* C on O's site with added H near the interface of amorphous HfO2 on amorphous InGaZnO4, 6.7 Å into the amorphous InGaZnO4 from interface 1: HISS (remark: one site in one model; a metastable level in HSE06; the glass itself may hold the carrier; the passivant doesn't stay bonded at the defect; includes a wider rearrangement of the stack; the same calculation in HSE06 missed its lab check) transition level above valence band of amorphous InGaZnO4 (+2/+1) 3.09 eV, transition level above valence band of amorphous InGaZnO4 (+1/0) 2.85 eV
* defect complex of N_O and F near the interface of amorphous Al2O3 on amorphous InGaZnO4, 0.2 Å from interface 1 on the amorphous InGaZnO4 side: HISS (remark: one site in one model; a metastable level in HSE06; the glass itself may hold the carrier; includes a wider rearrangement of the stack; an unsure charge correction; its depth differs with its charge; the same calculation in HSE06 missed its lab check) transition level above valence band of amorphous InGaZnO4 (+5/+4) 0.64 eV
* an O vacancy with added NH near the interface of amorphous SiO2 on amorphous InGaZnO4, 0.3 Å into the amorphous SiO2 from interface 1: HISS (remark: one site in one model; the passivant doesn't stay bonded at the defect; includes a wider rearrangement of the stack; an unsure charge correction; the same calculation in HSE06 missed its lab check) transition level above valence band of amorphous InGaZnO4 (+6/+3) 1.47 eV